DFT results

Calculations on gaseous OsMe4 (name: tetramethylosmium) with ωB97M-V without VV10//ωB97X-D3(BJ) (remark: not checked against measurements) yield an electronic contribution to the mean static polarizability of 14.9 Å^3.

Calculations on gaseous AsI (name: arsenic monoiodide) with ωB97M-V without VV10//ωB97X-D3(BJ) (remark: not checked against measurements) yield an electronic contribution to the mean static polarizability of 10.0 Å^3.

With ωB97M-V without VV10//ωB97X-D3(BJ), we obtain for gaseous SiCl3(NiPr2) (name: trichloro(diisopropylamino)silane) (remark: not checked against measurements) an electronic contribution to the mean static polarizability of 21.3 Å^3.

Calculations on gaseous WF6 (name: tungsten hexafluoride) with ωB97M-V without VV10//ωB97X-D3(BJ) (remark: not checked against measurements) yield an electronic contribution to the mean static polarizability of 6.86 Å^3.

Calculations on gaseous HfCpF2 (name: (cyclopentadienyl)difluorohafnium) with ωB97M-V without VV10//ωB97X-D3(BJ) (remark: not checked against measurements) yield an electronic contribution to the mean static polarizability of 13.7 Å^3.

With ωB97M-V without VV10//ωB97X-D3(BJ), we obtain for gaseous MoOCl(OtBu) (name: (tert-butoxo)chlorooxomolybdenum) (remark: not checked against measurements) an electronic contribution to the mean static polarizability of 16.6 Å^3.

Calculations on gaseous ZrCl2(NEtMe) (name: dichloro(ethylmethylamido)zirconium) with ωB97M-V without VV10//ωB97X-D3(BJ) (remark: not checked against measurements) yield an electronic contribution to the mean static polarizability of 18.2 Å^3.

Calculations on gaseous PdI2 (name: palladium diiodide) with ωB97M-V without VV10//ωB97X-D3(BJ) (remark: not checked against measurements) yield an electronic contribution to the mean static polarizability of 15.4 Å^3.

Calculations on gaseous Ir(MeCp)(chd) (name: (1,3-cyclohexadiene)(methylcyclopentadienyl)iridium) with ωB97M-V without VV10//ωB97X-D3(BJ) (remark: not checked against measurements) yield an electronic contribution to the mean static polarizability of 24.3 Å^3.

With ωB97M-V without VV10//ωB97X-D3(BJ), we obtain for gaseous PhSH (name: benzenethiol) (remark: not checked against measurements) an electronic contribution to the mean static polarizability of 13.8 Å^3.

With ωB97M-V without VV10//ωB97X-D3(BJ), we obtain for gaseous AlClI (name: chloroiodoaluminium) (remark: not checked against measurements) an electronic contribution to the mean static polarizability of 12.4 Å^3.

Calculations on gaseous Mo(NtBu)2(OH)2 (name: bis(tert-butylimido)dihydroxomolybdenum) with ωB97M-V without VV10//ωB97X-D3(BJ) (remark: not checked against measurements) yield an electronic contribution to the mean static polarizability of 25.5 Å^3.

With ωB97M-V without VV10//ωB97X-D3(BJ), we obtain for gaseous IrMeCl3 (name: trichloro(methyl)iridium) (remark: not checked against measurements) an electronic contribution to the mean static polarizability of 15.2 Å^3.

Calculations on gaseous Y(iPr-fmd)2 (name: bis(N,N'-diisopropylformamidinato)yttrium) with ωB97M-V without VV10//ωB97X-D3(BJ) (remark: not checked against measurements) yield an electronic contribution to the mean static polarizability of 43.7 Å^3.

With ωB97M-V without VV10//ωB97X-D3(BJ), we obtain for gaseous SiPh(OMe)3 (name: trimethoxy(phenyl)silane) (remark: not checked against measurements) an electronic contribution to the mean static polarizability of 20.9 Å^3.

With ωB97M-V without VV10//ωB97X-D3(BJ), we obtain for gaseous CHBr2 (name: dibromomethyl radical) (remark: not checked against measurements) an electronic contribution to the mean static polarizability of 8.49 Å^3.